Computed values

Calculations on TaVS5 (space group I4mm) with DFT (PBE) yield a mass per unit volume of 2.918 g/cm³, an average nearest-neighbour interatomic distance of 2.236 Å, a unit-cell edge length a of 6.320 Å, a cell length c of 11.17 Å and an average S-site bond length (2 nearest neighbors) of 2.290 Å.

With DFT (PBEsol), we obtain for NiCuAl4 (space group Cmmm) (on the lattice of PtCuAl4) an average nearest-neighbour interatomic distance of 2.524 Å and an average Ni-site bond length (10 nearest neighbors) of 2.590 Å.

With PET-MAD-S 1.6 (machine-learned potential), we obtain for kesterite Cu2ZnSnSe4 (space group I-4) (+1.2% biaxial strain in the (001) plane) a strain energy Es of 1.304 meV per atom and an average in-plane stress (tensile positive) of 0.744 GPa.

With hybrid DFT (HSE06), we obtain for γ-LiAlO2 a theoretical Eg^dir of 6.488 eV.

Calculations on SnWSe4 (space group P3m1) (at 4 GPa) with DFT (LDA) yield a density of states N(E) averaged over approximately EF ± 0.2 eV of 0.271 states/eV per atom.

With DFT (PBE), we obtain for LiAgClBr (space group P4/mmm) (under biaxial strain of -1.2% in the (100) plane) (remark: without LO-TO splitting) an ω_max(Γ) of 160 cm^-1.

With DFT (PBEsol), we obtain for Sr2TiSnO6 (space group Fm-3m) a volume of 13 Å³ per atom.

With DFT (PBEsol), we obtain for Ti3Zn (space group Pm-3m) a B0 of 120 GPa.